Simulation summary

With HSE, we obtain for KZnP (potassium zinc phosphide) (P2_13, no. 198) a calculated smallest valence-to-conduction band separation at the same k-point of 2.28 eV.
Calculations on Hg2AsCl2 (C2/m, no. 12) with HSE yield a calculated smallest valence-to-conduction band separation at the same k-point of 2.53 eV.
With HSE, we obtain for KSmSe2 (potassium samarium selenide) (R-3m, no. 166) (remark: 4f levels left out) a calculated smallest valence-to-conduction band separation at the same k-point of 3.34 eV.
With GGA-PBEsol, we obtain for Na4BaO3 (sodium barium oxide) (C2/m, no. 12) a calculated smallest valence-to-conduction band separation at the same k-point of 2.22 eV.